Simulation summary

rutile TiO2 (P42/mnm), Co on Ti's site, charge +2, spin 3/2, about Cs symmetry, nucleus: O with 3 Ti at 1.91 to 2.01 Å, 4.36 Å from the atom with the most spin, mean of 2 alike by PBEsol on HSE06 geometries (remark: a lower, rearranged state exists) → isotropic part of the ¹⁷O hyperfine tensor -0.68 MHz, ¹⁷O anisotropic HFCC A_aniso (A∥ = A_iso + 2A_aniso) -1.32 MHz, quadrupolar coupling constant χ of oxygen-17 0.92 MHz, Voronoi spin population of the atom 0.024 electrons